## MgPd6Sb2 (space group P-62m)
r2SCAN results
shortest Pd–Sb bond length: 2.63 Å
shortest Mg–Pd bond length: 2.65 Å

## MoNi$_2$Rh$_6$ (space group C2/m, no. 12)
r2SCAN results
shortest Mo–Rh bond length: 2.59 Å
shortest Ni–Rh bond length: 2.61 Å
first-neighbor distance r(Rh–Rh): 2.63 Å

## Ni$_{12}$P$_7$Pr$_2$ (space group P$\bar{6}$, no. 174)
r2SCAN results
shortest Ni–P bond length: 2.13 Å
shortest Pr–P bond length: 2.93 Å

## Ag$_2$F$_8$HgIr (space group P2/m, no. 10)
r2SCAN results
shortest Ir–F bond length: 1.93 Å
shortest Hg–F bond length: 2.06 Å
shortest Ag–F bond length: 2.39 Å

## CoPd (space group Pmma, no. 51)
r2SCAN results
first-neighbor distance r(Co–Co): 2.58 Å
shortest Co–Pd bond length: 2.60 Å

## Na$_2$O$_7$Pd$_3$ (space group P$\bar{1}$, no. 2)
r2SCAN results
shortest Pd–O bond length: 1.95 Å
shortest Na–O bond length: 2.20 Å

## AuGa$_3$Mg$_4$ (space group P4/mmm, no. 123)
r2SCAN results
shortest Mg–Au bond length: 2.85 Å
shortest Mg–Ga bond length: 2.85 Å

## Al$_6$BaPt (space group P4/mmm, no. 123)
r2SCAN results
shortest Pt–Al bond length: 2.59 Å
first-neighbor distance r(Al–Al): 2.66 Å
shortest Ba–Al bond length: 3.39 Å

## Ho$_3$Li$_4$PmSe$_8$ (space group R$\bar{3}$m, no. 166)
r2SCAN results
shortest Li–Se bond length: 2.80 Å
shortest Ho–Se bond length: 2.85 Å
shortest Pm–Se bond length: 2.91 Å

## Cu$_2$GeMnS$_2$Te$_2$ (space group C2, no. 5)
r2SCAN results
shortest Cu–S bond length: 2.29 Å
shortest Ge–S bond length: 2.30 Å
shortest Mn–S bond length: 2.43 Å
shortest Cu–Te bond length: 2.58 Å

## Cl$_6$Cs$_2$LiRu (space group P$\bar{3}$m1, no. 164)
r²SCAN+rVV10 results
shortest Ru–Cl bond length: 2.38 Å
shortest Li–Cl bond length: 2.51 Å
shortest Cs–Cl bond length: 3.56 Å

## HKMnO$_{10}$P$_3$ (space group P$\bar{1}$, no. 2)
r²SCAN+U results
shortest H–O bond length: 1.20 Å
shortest P–O bond length: 1.48 Å
shortest Mn–O bond length: 1.90 Å
shortest K–O bond length: 2.73 Å

## FePtRh$_6$ (space group P$\bar{6}$m2, no. 187)
r2SCAN results
shortest Rh–Pt bond length: 2.69 Å
first-neighbor distance r(Rh–Rh): 2.69 Å
shortest Fe–Rh bond length: 2.70 Å

## Ca2IrCuGa (space group Imm2)
r2SCAN results
shortest Ir–Ga bond length: 2.47 Å
shortest Cu–Ga bond length: 2.55 Å
shortest Ca–Cu bond length: 3.03 Å

## Ge$_2$LaNi$_2$Ti (space group P$\bar{3}$m1, no. 164)
r2SCAN results
shortest Ni–Ge bond length: 2.40 Å
shortest Ti–Ni bond length: 2.60 Å
shortest La–Ge bond length: 3.16 Å

## As$_4$Ni$_2$Pd$_2$Ti$_2$Zr (space group Pm, no. 6)
r2SCAN results
shortest Ni–As bond length: 2.29 Å
shortest Pd–As bond length: 2.48 Å
shortest Ti–As bond length: 2.58 Å
shortest Zr–As bond length: 2.66 Å